Calculated properties

An isolated sheet of W2S3Se (uniaxially strained by +1.5% along a shortest lattice vector) was studied in LDA (remark: doubtful), where its E_vac − E_CBM equals 3.8 eV. CdHgS2 (P3m1, trigonal) ((0001) plane strained biaxially by +1.5%) was studied in PBE, where its average volume per atom equals 27 Å3/atom. Within r2SCAN, Ba2Ti2Se3Te3 (P-6m2, hexagonal) is found to have a DOS within ~0.2 eV of E_F of 0.385 states/eV per atom. Within LDA, B2NP (P-6m2, hexagonal) is found to have a lowest optical-branch frequency at the BZ center (negative for an imaginary mode) of -239.3 cm⁻¹. An isolated sheet of WMoTe4 (both in-plane lattice constants changed by +2.4%) was studied in PBE, where its calculated lowest direct bandgap equals 0.837 eV. Mg2HgZnTe4 (Cm, monoclinic) was studied in PBEsol, where its average volume per atom equals 32 Å3/atom. Hf2TiN3 (C2/m) (-3% uniaxial strain along [001], other dimensions held) was studied in PBEsol, where its DOS within ~0.4 eV of E_F equals 0.328 states/eV per atom, its E(ε) − E(0) equals 16.54 meV/atom and its uniaxial stress (+ tensile, − compressive) equals -16.80 GPa. Sr2Sn2VO6 (Cmce, orthorhombic) was studied in r2SCAN, where its maximum site-projected spin moment equals 0.860 μ_B.